Simulation summary

Compound, Space group, Case, Method, Remark, Hole mass (harmonic mean over directions) [m_e]
beta-NbNO, -, -, r²SCAN+rVV10, doubtful, 1.260
Sc₄InN₅, #12, -, PBE, -, 0.499
Pb₄Ti₂Sb₂O₁₃, #44, -, PBE, doubtful, 0.895
MoWSe₂Te₂, #187, -, PBE, -, 0.616
YAlO₃, #140, -, PBE, doubtful, 2.056
ZrTi3O8, Cm, "+2.4% biaxial strain in the (100) plane, other dimensions held", LDA, doubtful, 4.892
BiSb₃Te₆, -, "free-standing 2D crystal, +1.5% biaxial strain in its plane", PBE+D3(BJ), doubtful, 0.583
Cd2WMoO8, P2, +1.2% uniaxial strain along [001], PBE+rVV10L, doubtful, 1.709
Ba2ZrTiO6, P4/mmm, "+3% uniaxial strain along [110], other dimensions held", optB88-vdW, -, 1.305
Mo₂S₃Te, #156, -4.5% biaxial strain in the (0001) plane, PBE+D3(BJ), doubtful: the gap is so narrow that the bands may be inverted, 0.696
Ti₃SiO₈, #12, on the lattice of Ge3SiO8, r²SCAN, -, 1.984
CaMgNH, #109, -, PBEsol, doubtful, 1.259
AlPO₄, #82, -, optB88-vdW, -, 4.549
ZrSiO4, P21/c, -, PBEsol, doubtful, 2.241
Cd2HgZn3S6, P3m1, -, r²SCAN, -, 0.483
Pb₆SeTe₅, #12, -, GLLB-SC, doubtful, 0.155